Within r2SCAN+rVV10, layer-doped antipolar Pbca ZrO₂ (6.25% Si on a cation basis, filling in turn neighboring cation planes whose normal is the polar phase's b axis) (Zr₃₀Si₂O₆₄ supercell, zero stress) is found to have an ECN of Si of 4.8, an average bond length of Si of 1.763 Å, an ECN of Zr of 6.7, an average bond length of Zr of 2.144 Å, an ECN of O of 3.1 and an average bond length of O of 2.097 Å.
a superlattice built from repeated rutile TiO₂/SiO₂ (001) bilayers (5 + 1 cation planes per period, cell relaxed to zero stress, C2/m) was studied in r2SCAN+rVV10 (remark: not checked against measurements), where its ECoN(Si) equals 5.9, its largest deviation of Si from its ideal lattice site equals 0.00 Å and its largest deviation of O from its ideal lattice site equals 0.15 Å.